{"compound": "orthorhombic Ga4NP2As", "space_group": "#25", "method": "HSE06", "remark": "doubtful: it includes the strain energy of another functional's geometry", "E_f [eV/atom]": -0.37}
{"compound": "rhombohedral AlIn4P4Sb", "space_group": "#160", "method": "SCAN", "remark": "doubtful: it includes the strain energy of another functional's geometry", "E_f [eV/atom]": -0.31}